formula, symmetry, theory, result
NaLiGe₂F₆, C2/c, r2SCAN, magnitude of C_Q(Li) 0.075 MHz; frequency of the uppermost Li NQR line 0.042 MHz; EFG tensor eigenvalue V_zz for Ge -17.9 ×10²¹ V/m²; electric field gradient asymmetry η at the germanium nucleus 0.21; magnitude of C_Q(Ge) 85.0 MHz; frequency of the uppermost Ge NQR line 14.1 MHz
Na₃CoH₆ (sodium cobalt hydride), Pnma, r2SCAN, avg. Bader charge (Na) 0.85 e; avg. Bader charge (Co) 0.41 e; avg. Bader charge (H) -0.49 e